PaRbF6 in Cmme was studied in HSE, where its theoretical band gap equals 6.5 eV.